Calculated properties

G0W0 from HSE06 predicts that InMoO3 (space group R-3, No. 148) (start: HSE06) has a G₀W₀(HSE06) fundamental gap of 2.36 eV, a smallest direct QP gap between same-spin bands from one-shot GW on HSE06 of 2.52 eV, a spin splitting of the conduction band edge (HSE06+G0W0) of 0.00 eV and a valence band edge spin splitting (HSE06+G0W0) of 0.00 eV.